Computed values

Q: What does r2SCAN+rVV10 give for a surface Cu atom (bonded to 9 Cu, and to I of the adsorbate; level with the adsorbate-free surface's top heavy atom; one of 2 alike) beside intact adsorbed EtI on bare Cu(111) surface (coverage 1.14 per nm²)?
A: The Cu-Cu bond length (min) is 2.51 Å, the maximum bond distance r_max(Cu–Cu) is 2.57 Å and the length of the Cu-I bond to the adsorbed species is 2.76 Å.